Simulation summary

YTiIr2Ga (I-4m2, no. 119) / r²SCAN / ε_2 at 3 eV excluding the intraband (Drude) term: 15 / ε_2 at 5 eV excluding the intraband (Drude) term: 9.7
Ti4Ru3Rh (Pmmm, no. 47) / r²SCAN / average Bader volume of Ti: 9.2 Å^3 / average Bader volume of Ru: 19.8 Å^3 / average Bader volume of Rh: 19.7 Å^3
YBiO2F2 (P-4m2, no. 115) / r²SCAN / band-gap shift per unit pressure: 25.1 meV/GPa / calculated hydrostatic deformation potential of the gap (dE_g/dlnV): -3.31 eV / calculated direct band gap deformation potential ∂E_g,dir/∂ln V: -3.10 eV / bulk modulus of elasticity: 132 GPa
ordered Mg0.5Zn0.5Se0.5S0.5 (P3m1, no. 156) / r²SCAN / r2SCAN band gap before spin-orbit correction: 2.32 eV
Pd8Sn2B (Immm, no. 71) / r²SCAN / DOS at the Fermi level (SOC included): 0.36 per eV per atom
La6C3F2 (C2/m, no. 12) / r²SCAN / ⟨q_Bader⟩(La): 1.33 e / ⟨q_Bader⟩(C): -2.04 e / ⟨q_Bader⟩(F): -0.91 e
Y3CoSi3 (C2/m, no. 12) / r²SCAN / mean atomic volume: 19.7 A^3/atom
K2NaGa3F12 (R-3m) / r²SCAN+SOC / spin splitting of the valence band: 0.00 meV / k-linear spin-splitting coefficient of the valence band: 0.00 eV Å / CB spin splitting: 0.00 meV / conduction-band spin-splitting constant α: 0.00 eV Å
La2I5 (P21/m, no. 11) / HSE06 / calculated energy gap: 0.71 eV
Ra4CaS5 (R-3m, no. 166) / HSE06 / calculated energy gap: 3.17 eV
Co(CH4N2S)2(SCN)2 (P-1) / r²SCAN+rVV10 shifted to the HSE06 gap / refractive index in the long-wavelength limit: 1.90 / high-frequency dielectric constant ε_∞: 3.61 / refractive index at a wavelength of 589 nm: 1.95 / long-wavelength birefringence: 0.440 / birefringence (λ = 589 nm): 0.475 / ν_d: 24
ZrCrP (Pnma) / r²SCAN / principal EFG component V_zz at the Zr site: 2.40 ×10²¹ V/m² / EFG asymmetry parameter η at the Zr site: 0.88 / Zr quadrupolar coupling magnitude: 10.2 MHz / highest Zr NQR frequency: 2.76 MHz / principal EFG component V_zz at the Cr site: 1.39 ×10²¹ V/m² / EFG asymmetry parameter η at the Cr site: 0.96